| Compound | Space group | System | Functional | Density of states within about 0.4 eV of the Fermi level [states/eV per atom] |
|---|---|---|---|---|
| Pt2La7Te2 | Imm2 | Sr substitutional on La (SrLa) (3-fold site), 1 out of 21 | vdW-DF3-opt2 | 1.060 |